Within r²SCAN, at 300 K with vibrations, rhombohedral LuScO2 (space group R-3m) is found to have a volume at 300 K with vibrations by r2SCAN of 16.00 Å³ per atom. spinel ZnFeCrO4 (space group Imma) was studied in r²SCAN, at 300 K with vibrations, where its volume at 300 K with vibrations by r2SCAN equals 10.57 Å³ per atom.